According to GGA-PBEsol, a Pt-for-Si substitution in SrSiO3 [Pm-3m, No. 221] (1 in 8) has a substitutional energy of 7.6 eV.

According to HISS, the (010) face of Hg3Zn2SeTe4 [Imm2, No. 44] (6.6 Å film) has a computed band gap of 1.8 eV.

At the GGA-PBEsol level, an O-for-N substitution in Zr4PN2 [Cmcm, No. 63] (1 in 8) shows a mean density of states in a window of roughly ±0.4 eV centred on EF of 0.458 states/eV per atom.

According to mBEEF, a Hf-for-Pd substitution in CsCl-type PdCu (1 in 16) (remark: doubtful: the average over energy may be far from the value at the Fermi level itself, and can even change the other way) has a mean density of states in a window of roughly ±0.4 eV centred on EF of 0.424 states/eV per atom.

At the HSE06 hybrid DFT level, ZnAl5 [P2/m] shows a mean density of states in a window of roughly ±0.4 eV centred on EF of 0.309 states/eV per atom.

At the HISS level, the (010) face of AgCu5 [Cmmm, No. 65] (10.9 Å film) shows a computed band gap of 0.0 eV.

According to r²SCAN+D3(BJ), Pt2PdTeSe5 [Cm, No. 8] has a theoretical density of 8.928 g/cm3, an average nearest-neighbor distance of 2.534 Å, a cell parameter a of 6.590 Å, a b lattice parameter of 11.38 Å, a c-axis length of 5.053 Å and a lattice parameter β (conventional cell) of 90.60 degrees.

At the r2SCAN meta-GGA level, a neutral Sn-on-Rh antisite in CaRh3Sn2 [P6mm] (36-atom cell) shows a mean density of states in a window of roughly ±0.4 eV centred on EF of 0.389 states/eV per atom.

According to MACE-MPA-0 (machine-learned potential), Ti2GaSnGe2 [P1] has a bulk modulus of 114 GPa.

At the vdW-DF-cx level, the (110) face of ScHfIr2 [P4/mmm, No. 123] (11.0 Å film) shows a mean density of states in a window of roughly ±0.2 eV centred on EF of 0.694 states/eV per atom.

At the GGA-PBEsol level, a (110) slab of Sn3AsTe2 (about 12 Å thick (on the ordered crystal's own axes)) shows a cell parameter a of 6.061 Å, a b lattice parameter of 18.49 Å, an average nearest-neighbor distance of 2.871 Å and a vertical distance between the top and bottom atoms of 9.521 Å.

At the HISS level, Pb6S2TeSe3 [Cm, No. 8] shows a computed band gap of 1.0 eV.

According to HISS, the (001) face of Au4Cu4Ge [I4/mmm, No. 139] (7.5 Å film) (remark: doubtful) has an E_vac − EF of 4.9 eV.

According to r²SCAN+rVV10, a Tl-for-Ge substitution in trigonal GeSb4Te7 (1 in 4) has a cell parameter a of 4.283 Å, a c-axis length of 23.98 Å, an avg. dopant–NN distance (6 neighbors) of 3.133 Å and an atomic volume change ΔΩ/Ω0 of 0.108 %.

According to HSE06 hybrid DFT, Ge substituting for Ti in TiSi2 [P3212] (1 in 9) has a mean density of states in a window of roughly ±0.4 eV centred on EF of 0.306 states/eV per atom.

At the optPBE-vdW level, Mg substituting for Zn (next to 3 In and 6 Sc) in ScZnIn [P31m] (1 in 9) (remark: doubtful: it includes the strain energy of another functional's geometry) shows a substitutional energy of 0.4 eV.